Simulation summary

According to r²SCAN+rVV10, EtOH adsorbed on GaAs(100)-(2×2), ending in As-S pairs (adsorbed as the whole molecule, 0.78 per square nanometre) (remark: not checked against measurements) has a ΔE_ads (negative means binding) of -0.61 eV. At the rev-vdW-DF2//r²SCAN+rVV10 level, CF2 on hydroxylated α-Al2O3 (1-102) with 4.1 on-top OH and 4.1 bridging OH groups per nm² (adsorbed as the whole molecule, 0.82 per square nanometre) (remark: not checked against measurements; at best metastable, as a reacted form is lower in r2SCAN+rVV10) shows a ΔE_ads (negative means binding) of -1.56 eV. According to HSE06-D3//r²SCAN+rVV10, MoO2Cl2 on the fully Ge–H terminated Ge(111) surface (adsorbed as the whole molecule, 0.80 per square nanometre) (remark: not checked against measurements) has a ΔE_ads (negative means binding) of -0.52 eV. At the RPBE-D3//r²SCAN+rVV10 level, CoCp2 adsorbed on hydroxylated bixbyite Y2O3(111), with 3.1 bridging OH per nm² (adsorbed as the whole molecule, 0.52 per square nanometre) (remark: not checked against measurements) shows a ΔE_ads (negative means binding) of -0.83 eV. At the optB88-vdW//rev-vdW-DF2 level, the Rh(100) surface with adsorbed Rh(acac)(CO)2 (acac: acetylacetonate) (remark: the same calculation in rev-vdW-DF2 missed its lab check) shows a binding energy to the surface (negative if bound) of -4.00 eV and a formation energy w.r.t. Rh(s) + CH4(g) + H2O(g) + H2(g) of 5.35 eV. According to rev-vdW-DF2//r²SCAN+rVV10, acetic acid adsorbed on Si(111), with one F on each top Si atom (adsorbed as the whole molecule, 0.87 per square nanometre) (remark: not checked against measurements; an idealized termination) has a ΔE_ads (negative means binding) of -0.51 eV. At the optB88-vdW//rev-vdW-DF2 level, SiH4 on CoSi(100) (Co/Si termination) precovered by N,N′-diisopropylacetamidinate at 1.3 per nm² (1.56 nm² cell, iPr-amd: N,N'-diisopropylacetamidinate) (remark: the same calculation in rev-vdW-DF2 missed its lab check on clean surfaces; it may split as it lands) shows a binding energy to the surface (negative if bound) of -1.09 eV. According to r²SCAN+rVV10//rev-vdW-DF2, MoO2I2 adsorbed on Mo(110) with a precoverage of 10.7 NH nm⁻² (1.12 nm² surface supercell) (remark: the same calculation in rev-vdW-DF2 missed its lab check on clean surfaces; the layer rearranges into a higher form than its reference, and a lower one may exist) has a binding energy to the surface (negative if bound) of -3.50 eV.